First-principles data

| Compound | Symmetry | System | Theory | Remark | Isotropic hyperfine parameter a for ¹⁷O [MHz] | A_dip(¹⁷O) (A∥ = A_iso + 2A_dip) [MHz] | ¹⁷O quadrupole coupling constant [MHz] | net unpaired spin inside the atomic Voronoi polyhedron [electrons] |
|---|---|---|---|---|---|---|---|---|
| monoclinic HfO2 | P21/c, monoclinic | Al atom occupying a Hf lattice site, charge 0, spin 1/2, about C1 symmetry, nucleus: O with 3 Hf at 2.03 to 2.16 Å, 2.94 Å from the atom with the most spin | DD-PBE0 on HSE06 geometries | a lower, rearranged state exists | -3.59 | -4.34 | -0.98 | 0.024 |